Within r2SCAN+rVV10, La3InTe6 (space group P21212) is found to have an energy separation to the next conduction band at the CBM of 0.14 eV, a closest approach in energy of the top valence band to the next lower band around the VBM of 0.00 eV, a hole effective mass in the lightest direction of 0.55 m0, a highest hole effective mass in any crystal direction of 1.76 m0, an absolute VBM offset between spin channels of 0.00 eV and a vertical energy spacing from the valence band edge to the next band below of 0.01 eV. SrGe2O5 (space group C2/c) was studied in DFT-r2SCAN, where its energy separation to the next conduction band at the CBM equals 0.96 eV, its closest approach in energy of the top valence band to the next lower band around the VBM equals 0.00 eV, its hole effective mass in the lightest direction equals 3.17 m0, its absolute VBM offset between spin channels equals 0.00 eV and its vertical energy spacing from the valence band edge to the next band below equals 0.03 eV. Within DFT-r2SCAN, CaZnO<sub>2</sub> (space group Pnma) is found to have an energy separation to the next conduction band at the CBM of 1.47 eV, a closest approach in energy of the top valence band to the next lower band around the VBM of 0.00 eV, a hole effective mass in the lightest direction of 0.67 m0, a highest hole effective mass in any crystal direction of 17.63 m0, an absolute VBM offset between spin channels of 0.00 eV and a vertical energy spacing from the valence band edge to the next band below of 0.17 eV. Within r2SCAN+rVV10, Cs<sub>2</sub>AgBiBr<sub>6</sub> (caesium silver bismuth bromide) (space group Fm-3m) is found to have an energy separation to the next conduction band at the CBM of 2.31 eV, a closest approach in energy of the top valence band to the next lower band around the VBM of 0.60 eV, a hole effective mass in the lightest direction of 0.41 m0, a highest hole effective mass in any crystal direction of 0.41 m0, an absolute VBM offset between spin channels of 0.00 eV and a vertical energy spacing from the valence band edge to the next band below of 0.70 eV. Sr<sub>5</sub>(AsO<sub>4</sub>)<sub>3</sub>F apatite was studied in DFT-r2SCAN, where its energy separation to the next conduction band at the CBM equals 1.64 eV, its closest approach in energy of the top valence band to the next lower band around the VBM equals 0.00 eV, its hole effective mass in the lightest direction equals 7.59 m0, its highest hole effective mass in any crystal direction equals 22.74 m0, its absolute VBM offset between spin channels equals 0.00 eV and its vertical energy spacing from the valence band edge to the next band below equals 0.06 eV. monoclinic indium digermanate was studied in DFT-r2SCAN, where its energy separation to the next conduction band at the CBM equals 4.59 eV, its closest approach in energy of the top valence band to the next lower band around the VBM equals 0.02 eV, its hole effective mass in the lightest direction equals 1.54 m0, its highest hole effective mass in any crystal direction equals 7.30 m0, its absolute VBM offset between spin channels equals 0.00 eV and its vertical energy spacing from the valence band edge to the next band below equals 0.38 eV. LuAP (lutetium orthoaluminate) was studied in DFT-r2SCAN, where its energy separation to the next conduction band at the CBM equals 0.47 eV, its closest approach in energy of the top valence band to the next lower band around the VBM equals 0.00 eV, its hole effective mass in the lightest direction equals 2.62 m0, its highest hole effective mass in any crystal direction equals 4.80 m0, its absolute VBM offset between spin channels equals 0.00 eV and its vertical energy spacing from the valence band edge to the next band below equals 0.04 eV. Within r2SCAN+rVV10, RbTlGeS<sub>3</sub> (space group C2/m) is found to have an energy separation to the next conduction band at the CBM of 1.36 eV, a closest approach in energy of the top valence band to the next lower band around the VBM of 0.18 eV, a hole effective mass in the lightest direction of 0.60 m0, a highest hole effective mass in any crystal direction of 4.15 m0, an absolute VBM offset between spin channels of 0.00 eV and a vertical energy spacing from the valence band edge to the next band below of 0.41 eV.